Calculated properties

We ran rev-vdW-DF2 on SiH3 adsorbed on the Si-terminated (011) surface of MnP-type RhSi (axes b < a < c) with 12.6 Si per nm² adsorbed beforehand (1.58 nm² cell) (remark: the search may have missed a lower arrangement of the layer) and found that its Bader charge on the adsorbate (net) is 0.09 e, its adsorption-induced work function shift Δφ is -0.07 eV and its highest harmonic vibrational frequency of the adsorbate is 2153 cm⁻¹.

When Si2H6 adsorbed on Rh(111) precovered with 11.9 F per nm² (1.01 nm² cell) is calculated with rev-vdW-DF2 (remark: an adsorbed state may be short-lived; it may split as it lands), the Bader charge on the adsorbate (net) is 0.79 e, the adsorption-induced work function shift Δφ is -1.28 eV and the highest harmonic vibrational frequency of the adsorbate is 2222 cm⁻¹.

When ZrCp(NMe2)3 adsorbed on aminated monoclinic HfO2(001), with 3.8 bridging NH2 and 3.8 bridging OH per nm² (coverage 0.95 per nm², intact) is calculated with r²SCAN+rVV10 (remark: the surface is metastable, as it has a lower form), the Bader charge on the adsorbate (net, positive for electron loss) is 0.01 e and the vacuum energy level shift on adsorption is -0.15 eV.

We ran r²SCAN+rVV10 on SiHMe3 adsorbed on Ge(100)-(2×1), with one OH and one H on each dimer, and every OH on the same side of the row (coverage 0.78 per nm², intact) (remark: at best metastable, as a reacted form is lower in r2SCAN+rVV10) and found that its Bader charge on the adsorbate (net, positive for electron loss) is 0.02 e and its vacuum energy level shift on adsorption is -0.10 eV.

We ran rev-vdW-DF2 on SiH3SiH2 adsorbed on I-precovered Mo(110) with 5.3 I atoms per nm² (1.12 nm² cell) (remark: the layer rearranges into a higher form than its reference, and a lower one may exist; an adsorbate has partly split; an adsorbed state may be short-lived) and found that its Bader charge on the adsorbate (net) is -0.76 e, its adsorption-induced work function shift Δφ is 0.05 eV and its highest harmonic vibrational frequency of the adsorbate is 2104 cm⁻¹.

We ran rev-vdW-DF2 on Ru(acac)3 adsorbed on O-precovered Ru(10-15) (5.9 O/nm²) (1.69 nm² cell, acac: acetylacetonate) (remark: the layer rearranges into a higher form than its reference, and a lower one may exist; the search may have missed a lower arrangement of the layer) and found that its Bader charge on the adsorbate (net) is -0.56 e, its adsorption-induced work function shift Δφ is -1.77 eV and its highest harmonic vibrational frequency of the adsorbate is 3104 cm⁻¹.

When ZnEt2 adsorbed on graphite(0001) (coverage 0.77 per nm², intact) is calculated with r²SCAN+rVV10, the Bader charge on the adsorbate (net, positive for electron loss) is 0.00 e and the ΔWF on adsorption is 0.04 eV.

We ran rev-vdW-DF2 on Ir(cyclo[CCH2CH2CHCHCH2CH2CH])(MeCp) adsorbed on Ir(100) (remark: an adsorbate's ring lies on the surface, and has nearly left its metal) and found that its Bader charge on the adsorbate (net) is 0.00 e, its work-function difference between the surface with and without the adsorbate, one adsorbate per 1.86 nm² is -1.28 eV and its highest harmonic vibrational frequency of the adsorbate is 3034 cm⁻¹.

When SiMe4 adsorbed on fluorinated rutile TiO2(110), with 5.2 terminal F and 5.2 bridging F per nm² (coverage 0.87 per nm², intact) is calculated with r²SCAN+rVV10 (remark: the surface is metastable, as it has a lower form), the Bader charge on the adsorbate (net, positive for electron loss) is 0.04 e and the vacuum energy level shift on adsorption is -0.09 eV.

When SiCl3 adsorbed on Si-terminated NiSi2(111) precovered with 3.5 CH3 per nm² (1.15 nm² cell) is calculated with rev-vdW-DF2, the Bader charge on the adsorbate (net) is -0.33 e, the adsorption-induced work function shift Δφ is 0.49 eV and the highest harmonic vibrational frequency of the adsorbate is 517 cm⁻¹.

We ran rev-vdW-DF2 on Sc(Me-amd)Cp2 adsorbed on Al/Sc-terminated Al3Sc(111) precovered with 3.4 C2H5 per nm² (2.03 nm² cell, Me-amd: N,N'-dimethylacetamidinate) and found that its Bader charge on the adsorbate (net) is -0.03 e, its adsorption-induced work function shift Δφ is 0.08 eV and its highest harmonic vibrational frequency of the adsorbate is 3149 cm⁻¹.

We ran rev-vdW-DF2 on SiClF adsorbed on Si-terminated ZrSi2(021) (axes c < a < b) and found that its Bader charge on the adsorbate (net) is -0.21 e, its work-function difference between the surface with and without the adsorbate, one adsorbate per 0.92 nm² is 0.27 eV and its highest harmonic vibrational frequency of the adsorbate is 800 cm⁻¹.

We ran rev-vdW-DF2 on H atom on Ni-terminated δ-Ni2Si(100) with axes b < a < c and a SiCl precoverage of 3.8 nm⁻² (1.05 nm² cell) and found that its Bader charge on the adsorbate (net) is -0.19 e, its adsorption-induced work function shift Δφ is -0.01 eV and its highest harmonic vibrational frequency of the adsorbate is 1333 cm⁻¹.

When SiH2I2 on Si-terminated tetragonal MoSi2(112) with 4.0 N(CH3)2 nm⁻² preadsorbed (1.24 nm² cell) is calculated with rev-vdW-DF2, the Bader charge on the adsorbate (net) is 0.01 e, the adsorption-induced work function shift Δφ is 0.23 eV and the highest harmonic vibrational frequency of the adsorbate is 2186 cm⁻¹.

When HfCpCl adsorbed on Si-terminated HfSi(210) (axes b < c < a) is calculated with rev-vdW-DF2, the Bader charge on the adsorbate (net) is 0.20 e, the work-function difference between the surface with and without the adsorbate, one adsorbate per 1.07 nm² is -0.59 eV and the highest harmonic vibrational frequency of the adsorbate is 3150 cm⁻¹.

We ran rev-vdW-DF2 on SiHI2 adsorbed on Ni/Si-terminated NiSi(111) precovered with 7.8 Ni per nm² (1.16 nm² cell) (remark: an adsorbate has partly split; an adsorbed state may be short-lived) and found that its Bader charge on the adsorbate (net) is 0.01 e, its adsorption-induced work function shift Δφ is 0.00 eV and its highest harmonic vibrational frequency of the adsorbate is 2089 cm⁻¹.

We ran rev-vdW-DF2 on SiH3CH3 adsorbate on RuSi(110) in the CsCl structure, terminated by both Ru and Si, carrying 12.3 preadsorbed F per nm² (0.97 nm² cell) (remark: the surface itself rearranges; the layer rearranges into a lower form than its reference; an adsorbed state may be short-lived; it may split as it lands; the layer has a lower arrangement that the search missed; may include a further rebuilding of the surface) and found that its Bader charge on the adsorbate (net) is 0.33 e, its adsorption-induced work function shift Δφ is -0.80 eV and its highest harmonic vibrational frequency of the adsorbate is 3107 cm⁻¹.

When atomic H adsorbed on Al-terminated θ-CuAl2(001) precovered with 16.4 H per nm² (1.83 nm² cell) is calculated with rev-vdW-DF2 (remark: the surface itself rearranges; may include a further rebuilding of the surface), the Bader charge on the adsorbate (net) is -0.55 e, the adsorption-induced work function shift Δφ is -0.28 eV and the highest harmonic vibrational frequency of the adsorbate is 1522 cm⁻¹.

We ran rev-vdW-DF2 on HCN adsorbed on (110)-oriented, Al/Co-terminated CoAl after prior adsorption of 3.3 AlCl per nm² (0.91 nm² cell) and found that its Bader charge on the adsorbate (net) is -1.36 e, its adsorption-induced work function shift Δφ is -0.17 eV and its highest harmonic vibrational frequency of the adsorbate is 2976 cm⁻¹.

When Ta(NMe2)5 adsorbed on hydroxylated wurtzite ZnO(10-10), with 3.0 terminal OH, 3.0 bridging OH and 3.0 H2O per nm² (coverage 0.75 per nm², intact) is calculated with r²SCAN+rVV10 (remark: the gap nearly closes, so it's sensitive to the cell and method; at best metastable, as a reacted form is lower in r2SCAN+rVV10), the Bader charge on the adsorbate (net, positive for electron loss) is 0.03 e and the vacuum energy level shift on adsorption is 0.03 eV.

When AlClI3 adsorbed on Al-terminated D023-ZrAl3(110) is calculated with rev-vdW-DF2 (remark: some starts fell apart, so it may be short-lived), the Bader charge on the adsorbate (net) is -0.76 e, the work-function difference between the surface with and without the adsorbate, one adsorbate per 1.47 nm² is 0.51 eV and the highest harmonic vibrational frequency of the adsorbate is 511 cm⁻¹.

When CH3O on the Al-terminated (100) surface of NiAl is calculated with rev-vdW-DF2, the Bader charge on the adsorbate (net) is -0.96 e, the work-function difference between the surface with and without the adsorbate, one adsorbate per 1.0 nm² is -0.44 eV and the highest harmonic vibrational frequency of the adsorbate is 3015 cm⁻¹.

We ran rev-vdW-DF2 on N(CH3)2 adsorbed on Al-terminated γ-TiAl(110) precovered with 17.5 Al per nm² (1.37 nm² cell) and found that its Bader charge on the adsorbate (net) is -0.93 e, its adsorption-induced work function shift Δφ is -0.45 eV and its highest harmonic vibrational frequency of the adsorbate is 2987 cm⁻¹.

We ran r²SCAN+rVV10 on TaCl5 adsorbed on bare Pt(111) (coverage 0.94 per nm², intact) and found that its Bader charge on the adsorbate (net, positive for electron loss) is 0.01 e and its ΔWF on adsorption is -0.01 eV.

When CH2C(N)NC* on Al/Ru-terminated RuAl(110) is calculated with rev-vdW-DF2, the Bader charge on the adsorbate (net) is -1.53 e, the work-function difference between the surface with and without the adsorbate, one adsorbate per 1.01 nm² is -0.02 eV and the highest harmonic vibrational frequency of the adsorbate is 3139 cm⁻¹.

When PH3 adsorbed on β-Si3N4(10-10) with 4.5 NH2 and 4.5 NH per nm² (coverage 0.76 per nm², intact) is calculated with r²SCAN+rVV10, the Bader charge on the adsorbate (net, positive for electron loss) is 0.00 e and the vacuum energy level shift on adsorption is 0.03 eV.

When atomic Cl on Si-terminated Mo3Si(110) with 8.9 Si per nm² preadsorbed (1.35 nm² cell) is calculated with rev-vdW-DF2, the Bader charge on the adsorbate (net) is -0.73 e, the adsorption-induced work function shift Δφ is 0.07 eV and the highest harmonic vibrational frequency of the adsorbate is 323 cm⁻¹.

We ran rev-vdW-DF2 on Al(CH3)3Cl on the Al-terminated (10-11) surface of Ni2Al3 (remark: some starts fell apart, so it may be short-lived) and found that its Bader charge on the adsorbate (net) is -0.90 e, its work-function difference between the surface with and without the adsorbate, one adsorbate per 1.21 nm² is -0.13 eV and its highest harmonic vibrational frequency of the adsorbate is 3057 cm⁻¹.

When SiH3SiHSiH3 adsorbed on the silicon-terminated (112) face of tetragonal WSi2 already covered with 14.5 fluorine atoms per square nanometer (1.24 nm² cell) is calculated with rev-vdW-DF2 (remark: the surface itself rearranges; the layer rearranges into a higher form than its reference, and a lower one may exist; the layer has a lower arrangement that the search missed; may include a further rebuilding of the surface), the Bader charge on the adsorbate (net) is 0.34 e, the adsorption-induced work function shift Δφ is -0.40 eV and the highest harmonic vibrational frequency of the adsorbate is 2208 cm⁻¹.

When CH4 on the fluorinated (001) surface of monoclinic ZrO2 carrying 7.5 bridging F atoms per nm² (coverage 0.93 per nm², intact) is calculated with r²SCAN+rVV10, the Bader charge on the adsorbate (net, positive for electron loss) is 0.02 e and the vacuum energy level shift on adsorption is -0.25 eV.

We ran rev-vdW-DF2 on SiHCl3 adsorbed on Si-terminated TaSi2(10-12) precovered with 7.9 Br per nm² (1.53 nm² cell) (remark: the surface itself rearranges; the layer has a lower arrangement that the search missed; may include a further rebuilding of the surface) and found that its Bader charge on the adsorbate (net) is 0.00 e, its adsorption-induced work function shift Δφ is -0.22 eV and its highest harmonic vibrational frequency of the adsorbate is 2238 cm⁻¹.

We ran rev-vdW-DF2 on the SiHCl3 adsorbate on the CoSi(100) slab with mixed Co–Si termination and a pre-existing Co adlayer of 20.5 atoms/nm² (1.17 nm² cell) (remark: it may split as it lands) and found that its Bader charge on the adsorbate (net) is -0.03 e, its adsorption-induced work function shift Δφ is -0.56 eV and its highest harmonic vibrational frequency of the adsorbate is 2189 cm⁻¹.